Simulation summary

tetragonal MgHf₂Rh₂ (space group P4/mbm) by DFT-r2SCAN => DOS at E_F with SOC 0.59 per eV per atom, atomisation energy per atom including spin-orbit effects 5.55 eV per atom
rhombohedral RbBiBe₂Cl₈ (space group R3̄) by r²SCAN shifted to the HSE06 gap+SOC => absorption threshold for vertical transitions at α = 1 μm⁻¹ 3.41 eV, theoretical absorption edge offset above E_g 0.06 eV, absorption threshold for vertical transitions at α = 10 μm⁻¹ 3.45 eV, linear absorption coefficient (direct transitions, 589 nm) 0.00 per μm, photovoltaic efficiency limit of a 0.5 μm film from direct optical transitions 1.6 %
monoclinic Na₉U₃Si₄O₂₀F₂ (space group P2/m) by r²SCAN+U => EFG V_zz (Si) 2.58 ×10²¹ V/m², Si-site field-gradient asymmetry parameter 0.52, EFG V_zz (F) 1.95 ×10²¹ V/m², F-site field-gradient asymmetry parameter 0.14
NbPd4Pt (space group Cmmm) by DFT-r2SCAN (remark: metallic, and in good metals electrons carry most of the heat) => Pugh's ductility index (B/G) 2.55, longitudinal elastic wave velocity (v_l) 4.93 km s⁻¹, transverse sound velocity 2.50 km s⁻¹, mean sound speed 2.80 km s⁻¹, Debye temperature T_D 336 K, minimum lattice thermal conductivity κ_min 0.90 W m⁻¹ K⁻¹